[r²SCAN+rVV10] clean (0001) facet of Ru, inhibitor layer of octylphosphonic acid (bound by OctPO3H2 → PC8H18O3* + ½ H2), 1.57 nm² cell, 0.6 molecules per nm²: mean length of the O-Ru bonds to the surface = 2.12 Å, mean Bader charge of a molecule's largest adsorbed fragment = -0.63 e, change in the cell's dipole moment from the uninhibited surface (positive if its positive end points outward) = 0.84 e Å